{"formula": "ZnS (111)A [F-43m]/YOF (0001) [R-3m] heterojunction", "xc": "r²SCAN+rVV10 with HSE06 band edges", "hole barrier from the film into the substrate [eV]": 2.12, "electron barrier from the substrate into the film [eV]": -1.13}
{"formula": "Mg (0001) [P63/mmc] on Na2Te (111) [Fm-3m]", "xc": "r²SCAN+rVV10 with HSE06 band edges", "remark": "this method failed a lab check: a barrier's change between two metals on one substrate", "Schottky barrier to the conduction band [eV]": 1.04, "Schottky barrier to the valence band [eV]": 1.68}
{"formula": "Cr3Si (100) [Pm-3n]/Mo3Ge (100) [Pm-3n] interface", "xc": "r²SCAN+rVV10", "work of separation per unit area [J m⁻²]": 4.27, "shortest interatomic distance across the interface [Å]": 2.29, "V_CPD [eV]": 0.0211}
{"formula": "NaMgAs (101) [P4/nmm]/SnS (100) [Pnma] heterojunction", "xc": "r²SCAN+rVV10 with HSE06 band edges", "hole barrier from the film into the substrate [eV]": 0.208, "electron barrier from the substrate into the film [eV]": 0.735}